Calculated properties

* clean MgO(100), reaction MgCl2* + PMe3(g) → MgCl2(PMe3)* at a top Mg atom (originally bonded to 5 O), cell area 1.41 nm²: ωB97M-V//r2SCAN+rVV10 (remark: not checked against measurements; a state may be metastable) energy change on ligand uptake -0.91 eV
* gaseous BH(NEtMe), name: (ethylmethylamido)hydridoboron: r2SCAN-D4//ωB97X-D3(BJ) (remark: not checked against measurements) ionization energy without geometry relaxation 7.61 eV, adiabatic ionisation potential (AIP) 6.37 eV
* Y-doped polar orthorhombic HfO2 (Pca2₁) with Y on 12.5% of cation sites and charge-compensating vacancies on 3.12% of O sites, fully relaxed, one Hf28Y4O62 SQS, uniform shift-across (SA) switching path through Pbcm, O passing through the cation planes: r2SCAN+rVV10 volume per cation at the transition state 33.36 Å^3, theoretical VBM–CBM gap (at the transition state) 3.80 eV
* [As(C3H2O4)(OH)4]− in water, trigonal bipyramidal, singlet, ligand bound by 1 carboxyl O; ligand, in any protonation state: malonate: ωB97M-V/SMD//B3LYP-D4 with 12 explicit outer waters total charge on the outer waters from IAO population analysis -0.18 e